First-principles data

formula & symmetry & theory & remark & bulk ballistic G/A along [1-10] (T = 300 K) [×10¹⁵ S/m²] \\
\hline
cubic Al & Fm-3m & r²SCAN & not checked against measurements & 1.37 \\